1. LaMoO₄ [#88]: HSE06 total magnetic moment per atom 0.0 Bohr magnetons per atom
2. Eu2SiS4 [P21/m]: r2SCAN total magnetic moment per atom 2.0 Bohr magnetons per atom
3. Pb7Bi4Se13 [C2/m]: r2SCAN total magnetic moment per atom 0.0 Bohr magnetons per atom
4. Cu₃O(BO₃)F [#14]: r2SCAN total magnetic moment per atom 0.0 Bohr magnetons per atom
5. Mg₅NbRh₆ [#164]: r2SCAN total magnetic moment per atom 0.0 Bohr magnetons per atom
6. Sr2MnTiO6 [Fm-3m]: r2SCAN+U total magnetic moment per atom 0.0 Bohr magnetons per atom
7. Al2BiP [I-42d]: r2SCAN+rVV10 total magnetic moment per atom 0.0 Bohr magnetons per atom
8. ordered Sr₀.₅Ca₀.₅O₂ [#12]: r2SCAN total magnetic moment per atom 0.0 Bohr magnetons per atom
9. Rb2Ag2SnSe4 [C222]: r2SCAN+rVV10 total magnetic moment per atom 0.0 Bohr magnetons per atom
10. ScMg₅ [#65]: r2SCAN total magnetic moment per atom 0.0 Bohr magnetons per atom
11. Ti3Si2 [P4/mbm]: r2SCAN total magnetic moment per atom 0.0 Bohr magnetons per atom
12. Tl₂CdGeTe₄ [#121]: r2SCAN+rVV10 total magnetic moment per atom 0.0 Bohr magnetons per atom
13. zircon-type yttrium orthoarsenate [#141]: r2SCAN total magnetic moment per atom 0.0 Bohr magnetons per atom
14. LiGeTaO₅ [#15]: r2SCAN total magnetic moment per atom 0.0 Bohr magnetons per atom
15. LaRhI [P-3m1]: r2SCAN+rVV10 total magnetic moment per atom 0.0 Bohr magnetons per atom
16. Nd₂SbO₂ [#139]: r2SCAN (remark: 4f moments left out) total magnetic moment per atom 0.0 Bohr magnetons per atom